DFT results

MACE-MPA-0 (machine-learned potential) run on tetragonal BaCaTiNbO6 (No. 99) finished: ΔEf = -3.05 eV atom⁻¹
MACE-MPA-0 (machine-learned potential) run on Ga2AsBr (Pmn21) (remark: doubtful: it relaxed to a cell whose proportions differ from the given one's by over 8%) finished: ΔEf = -0.32 eV atom⁻¹
MACE-MPA-0 (machine-learned potential) run on tetragonal MoFeAl (No. 107) finished: ΔEf = -0.19 eV atom⁻¹
DFT (LDA) run on Sb4SeS5, sheet finished: ΔEf = -0.28 eV atom⁻¹